DFT results

formula  system  method  remark  initial-state O 1s binding-energy shift (relative to its element's mean in the defect-free film) [eV]  initial-state O 1s binding-energy shift (relative to the same atom without the defect) [eV]
amorphous In-Ga-O with In:Ga = 1:1  O atom (bonded to 4 In and 1 Ga; 2.96 Å from the defect) at interstitial H (charge -1; as H on metal; nearest metals Ga at 1.6 Å, In at 1.8 Å, Ga at 3.3 Å, In at 3.3 Å and In at 3.5 Å)  r2SCAN  not checked against measurements; a learned potential made the glass; usually not the lowest form at this charge; includes a lasting rearrangement of the glass; without the cell's charged background, about 0.2 eV higher per unit of positive charge; with the core hole its sign may differ  -0.42  -0.10
amorphous In-Ga-Zn-O (In:Ga:Zn = 5:1:3)  O atom (neighbours Zn at 1.98 Å (which has 4 O), Zn at 2.02 Å (5 O), In at 2.14 Å (6 O), In at 2.28 Å (5 O); 2.56 Å from the defect) at interstitial H (charge -1; as H on metal; nearest metals In at 1.8 Å, Zn at 1.9 Å, In at 2.7 Å, Zn at 2.8 Å and Zn at 3.6 Å)  r2SCAN  not checked against measurements; a learned potential made the glass; usually not the lowest form at this charge; without the cell's charged background, about 0.2 eV higher per unit of positive charge; with the core hole its sign may differ  -0.53  -0.78
low-density amorphous InGaZnO4 (5.53 g/cm³)  O atom (bonded to 4 In; 3.26 Å from the defect) at an O vacancy holding two H (charge +2; as one H on metal and a hydroxyl; the missing O was bonded to 2 In and 1 Zn; nearest metals In at 2.1 Å, In at 2.1 Å, Zn at 2.6 Å, Zn at 3.6 Å and Zn at 3.6 Å)  r2SCAN  not checked against measurements; a learned potential made the glass; without the cell's charged background, about 0.2 eV higher per unit of positive charge; with the core hole its sign may differ  0.17  0.26
amorphous In-Ga-O with In:Ga = 1:5  O atom (bonded to 3 Ga; 3.87 Å from the defect) at an O vacancy (charge +2; the missing O was bonded to 3 Ga; nearest metals Ga at 2.1 Å, Ga at 2.6 Å, Ga at 2.7 Å, Ga at 3.1 Å and Ga at 3.4 Å)  r2SCAN  not checked against measurements; a learned potential made the glass; includes a lasting rearrangement of the glass; without the cell's charged background, about 0.2 eV higher per unit of positive charge; with the core hole its sign may differ  0.35  0.48